When monoclinic KV2O5 (P2_1/m, #11) is calculated with DFT (PBEsol), the largest atomic moment is 0.32 μB, the magnetisation is 0.00 T and the lead of parallel spins over the best other order is -6 meV per magnetic atom.